First-principles data

α-beryllium monoxide, F_O defect, net spin 1 μB at charge -2 and 0 μB at charge -3, in a metastable form at charge -3
functional: DD-r2SCAN + one-dimensional multiphonon theory with HSE06 coupling
remark: one charge is never the lowest (negative U); the repulsion is overstated; such values missed their lab check badly, and real capture can be far faster
direct nonradiative multiphonon electron capture cross section at T = 300 K, initial charge state -2: 1.4e-21 cm²

HfO2(001) (monoclinic, clean surface), surface Hf atom (bonded to 6 O, and to Cl of the adsorbate; 1.1 Å below the adsorbate-free surface's top heavy atom; one of 2 alike) beside intact adsorbed AlCl3, coverage 0.95 per nm²
functional: r2SCAN ΔSCF on r2SCAN+rVV10 geometries
remark: its lab check passed, but had no case like this; the surface is metastable, as it has a lower form; its calibration, in a metal, may not carry over; at best metastable, as a reacted form is lower; less sure for a transition metal in a compound
BE(Hf 4f7/2) relative to E_vac of the surface prior to adsorption (single-line experimental calibration): 22.34 eV

aluminium nitride (AlN), (Sc_Al + N_i) complex, charge +2, spin 1/2, about Cs symmetry, nucleus: N with 4 Al at 1.84 to 1.91 Å, 3.02 Å from the atom with the most spin, mean of 2 alike
functional: PBEsol on HSE06 geometries
remark: the sign means little, as η is near 1
¹⁴N quadrupole coupling constant e²qQ/h: -0.20 MHz

InAlP2 (P-4m2), Ti_i defect, with the pure elements as reservoirs
functional: rev-vdW-DF2 with HSE06 band edges
remark: a lower state may be missing; not checked against measurements
defect formation energy at mid-gap: 1.80 eV
preferred defect charge q with the electron chemical potential at mid-gap: 1 e

parallel bilayer of GaSe-type AlS on GaS sliding from AbbA BccB to AbbA CaaC stacking, sites lettered from the bottom, anions in capitals, strained to a common lattice
functional: optB86b-vdW
remark: not checked against measurements; this method probably binds layers somewhat too strongly
interlayer binding energy (in AbbA CaaC stacking): 19.40 meV/Å²
sliding barrier (out of AbbA CaaC stacking): 13.11 meV per unit cell
sliding barrier per area (out of AbbA CaaC stacking): 1.184 meV/Å²
sliding barrier (out of AbbA BccB stacking): 12.67 meV per unit cell

amorphous phase of In-Ga-Zn-O with 4:1:1 cation stoichiometry, Zn atom (bonded to 5 O at 1.92 to 2.28 Å), defect-free, quenched sample 6
functional: DFT (r2SCAN)
remark: such values missed their lab check; a learned potential made the glass
QCC C_Q for Zn-67: -24.6 MHz
EFG asymmetry parameter η: 0.51

bare RuAl(110), ordered monolayer of the phosphonic acid C11H25O4P (R-PO(OH)2 → RPO3H* + ½ H2, R = 11-hydroxyundecyl), 3.99 molecules per nm², 1 per cell
functional: r2SCAN+rVV10 on rev-vdW-DF2 geometries
remark: not checked against measurements; r2SCAN+rVV10's magnetism here may be an artefact
SAM formation energy per molecule vs the unfunctionalized surface and gas-phase precursor (negative if exothermic): -2.94 eV
φ (uncoated substrate): 4.80 eV

Al7BN8 (Cm), Pt_i defect, an ordered alloy, with the pure elements as reservoirs
functional: rev-vdW-DF2 with HSE06 band edges
remark: a lower state may be missing; not checked against measurements
defect formation energy at mid-gap: 3.67 eV
preferred defect charge q with the electron chemical potential at mid-gap: 0.00 e

GaAlSb2 (P-4m2), Sr_Al defect, an ordered alloy, with the pure elements as reservoirs
functional: rev-vdW-DF2 with HSE06 band edges
remark: not converged with the cell's size; not checked against measurements
defect formation energy at mid-gap: 0.68 eV
preferred defect charge q with the electron chemical potential at mid-gap: -1 e

Al4Sb3As (P-43m), P_As defect, an ordered alloy
functional: hybrid DFT (HSE06)
stable dopant charge state q (the only one): 0.00 e

CH3CH2OH(a) → CH3CHOH(a) + H(a) on the Ru(0001) surface with a preadsorbed oxygen density of 9.8 atoms/nm², 1.02 nm² cell
functional: RPBE//rev-vdW-DF2
remark: not checked against measurements
reaction energy for separately adsorbed reactants and products: 1.10 eV

dissociation of adsorbed HCOOH into adsorbed CHOH and O on CO-precovered Rh(211) (9.4 CO per nm²), 1.07 nm² cell
functional: harmonic transition-state theory on r2SCAN+rVV10//rev-vdW-DF2
remark: the same calculation in rev-vdW-DF2 missed its lab check on clean surfaces' barriers; the barrier may be too high, as the path starts above the reactants' lowest state; the slab's lower magnetic state isn't used
log10 k_fwd (s⁻¹) at 200 °C: -8.6
log10 k_fwd (s⁻¹) at 300 °C: -5.0
log10 k_fwd (s⁻¹) at 400 °C: -2.5
log₁₀(k_−1/s⁻¹), reverse step, per site with θ = 1 for each reacting adsorbate, T = 300 °C: 4.3
base-10 logarithm of the reaction probability per incident gas molecule at 300 °C, if not blocked by the layer: -13.2

hafnium disilicide (HfSi2) (Cmcm), isolated 0.83 nm thick (110) slab, 14 atomic layers, both faces Si-terminated and cut 0.38 Å above the next Si layer, 300 K, current along [001]
functional: PBEsol on rescaled r2SCAN geometries
remark: not checked against measurements
width-normalised ballistic conductance for a chemical potential shift of -0.2 eV: 5.68 G₀/nm
width-normalised ballistic conductance for a chemical potential shift of -0.1 eV: 4.94 G₀/nm
width-normalised ballistic conductance for a chemical potential shift of +0.1 eV: 4.54 G₀/nm
width-normalised ballistic conductance for a chemical potential shift of +0.2 eV: 4.33 G₀/nm

ZrSi2 (Cmcm), Ge on Zr's site
functional: DFT (r2SCAN)
Bader charge on Ge: 0.02 e
local magnetic moment on Ge: 0 μB
Ω_rel: 4.7 Å³
shortest germanium-silicon distance: 2.56 angstrom

carbon (C) (Fd-3m), Tc_C defect, charge +1, spin 1, about Td symmetry, nucleus: C with 4 C at 1.54 to 1.56 Å, 2.96 Å from the atom with the most spin, mean of 12 alike
functional: PBEsol on HSE06 geometries
isotropic HFCC for ¹³C: -0.71 MHz
dipolar ¹³C hyperfine coupling constant T (A∥ = a_iso + 2T): 0.66 MHz
∫(ρ↑ − ρ↓) dV over the atom's Voronoi cell: 0.001 electrons

Zn on Ta's site in amorphous TaB2, mean over sites
functional: RPBE on r2SCAN geometries
remark: not checked against measurements; a learned potential made the glass; only 1 site gave a value; sites were chosen for an easy hop of the host's atom
vacancy-mechanism activation energy referenced to Ta self-diffusion, ΔEm − Eb with Eb positive for attraction: -1.98 eV

amorphous Ga-Zn oxide (Ga:Zn = 1:5), O atom (neighbours Ga at 1.82 Å (which has 4 O), Zn at 1.93 Å (4 O), Zn at 1.96 Å (3 O); 2.5 Å from the defect) at an O vacancy (charge 0; the missing O was bonded to 1 Ga and 3 Zn; nearest metals Zn at 1.5 Å, Zn at 1.6 Å, Zn at 1.6 Å, Ga at 2.6 Å and Zn at 3.2 Å), 1 eV broadening, energy scale calibrated to ZnO's measured peak
functional: LAK with a full core hole on r2SCAN geometries
remark: not checked against measurements; a learned potential made the glass
oxygen K-edge photoabsorption cross section at peak 1 of 4: 0.76 Mb
σ_abs at O K-edge peak 2 of 4: 0.80 Mb
absolute height of the 3rd of 4 oxygen K-edge absorption peaks: 0.46 Mb
absolute height of the 4th of 4 oxygen K-edge XAS peaks: 0.42 Mb

GeSe2 in the amorphous state, one CH4 molecule, at one cell's lowest site, centred 3.43 Å from the nearest atom of the undisturbed glass, closest contact H to Se 2.87 Å
functional: PBE0-D3(BJ) on r2SCAN+rVV10 geometries
remark: not checked against measurements; a learned potential made the glass
binding energy of the dissolved species in the host (free gas as zero, negative if bound): -0.27 eV

amorphous Ga-Zn oxide (Ga:Zn = 1:1), O atom (bonded to 2 Ga and 2 Zn at 1.92 to 2.09 Å), defect-free, quenched sample 8
functional: HSE06 on r2SCAN geometries
remark: such values missed their lab check; a learned potential made the glass
¹⁷O C_Q: 3.30 MHz

gaseous InH3(AsH3), name: (arsine)trihydridoindium
functional: binary-encounter-Bethe (BEB) theory on G0W0 levels//ωB97X-D3(BJ)
remark: not checked against measurements
energy of the electron-impact ionisation cross-section maximum: 64 eV

diffusion of the pair of substitutional Mn and a vacancy on Al sites in bulk L12 Al3Sc
functional: DFT (PBEsol)
remark: not checked against measurements
migration activation energy: 1.19 eV

amorphous phase of In-Ga-Zn-O with 10:1:1 cation stoichiometry, O atom (bonded to 2 In and 1 Ga; 3.57 Å from the defect) at interstitial H (charge +1; as a hydroxyl; nearest metals In at 2.5 Å, In at 2.6 Å, In at 2.6 Å, In at 2.7 Å and In at 3.2 Å)
functional: HSE06 on r2SCAN geometries
remark: such values missed their lab check; a learned potential made the glass
¹⁷O C_Q: 4.01 MHz

corundum-type gallium sesquioxide, S_O defect
functional: DD-RSH-CAM
nearest-neighbour S–O distance, charge state +4: 1.58 angstrom
Δr(S) from the lattice site, q = +4: 1.49 angstrom

bare Al(111), F atom (in F5W; bonded to W, and to Al of the surface; one of 3 alike) of the adsorbed product of the step WF6 → WF5* + F*, coverage 0.91 per nm²
functional: RPBE ΔSCF on r2SCAN+rVV10 geometries
remark: not checked against measurements; the product may have lower forms
ΔBE(F 1s) vs. F bonded to W in WF6(g) (adsorbate-free surface work function Φ added): -3.82 eV